Calculated properties

crystal  case  theory  remark  initial-state zinc 1s core-electron binding energy minus its mean value in the film without defects [eV]  change in the atom's initial-state Zn 1s binding energy on introducing the defect [eV]
amorphous InGaZnO4 (cooled at 270 K/ps)  Zn atom (bonded to 4 O; 3.75 Å from the defect) at interstitial H (charge -1; as H on metal; nearest metals In at 1.9 Å, In at 1.9 Å, Zn at 2.9 Å, Ga at 3.1 Å and Zn at 3.7 Å)  DFT-r2SCAN  not checked against measurements; a learned potential made the glass; usually not the lowest form at this charge; without the cell's charged background, about 0.2 eV higher per unit of positive charge; with the core hole its sign may differ  -0.12  0.07